Calculated properties

gas-phase reaction NbCp(CO)4 → Nb(CO)4 + Cp by a collision-limit estimate on r²SCAN-D4//PBE0-D3(BJ) with Lindemann falloff (remark: not checked against measurements) → lg(k_upper / s⁻¹) at 300 °C, 100 Pa of N2 -19.0
the gas-phase reaction CHCCHCCO → CHCCCCO + H by a collision-limit estimate on ωB97M(2)//PBE0-D3(BJ) with Lindemann falloff (remark: not checked against measurements) → lg(k_upper / s⁻¹) at 300 °C, 100 Pa of N2 -15.1
gas-phase reaction NiCp(NO) → Ni(NO) + Cp by a collision-limit estimate on CCSD(T)//PBE0-D3(BJ) with Lindemann falloff (remark: not checked against measurements; the program warned about an electronic state; a large T1 diagnostic) → lg(k_upper / s⁻¹) at 300 °C, 100 Pa of N2 -24.4
gas-phase reaction Co(Me-amd)2 → Co(CH3NC(CH3)N)(Me-amd) + CH3, Me-amd: N,N'-dimethylacetamidinate by a collision-limit estimate on ωB97M-V//PBE0-D3(BJ) with Lindemann falloff (remark: not checked against measurements; a ground state's spin is unsure) → lg(k_upper / s⁻¹) at 300 °C, 100 Pa of N2 -12.0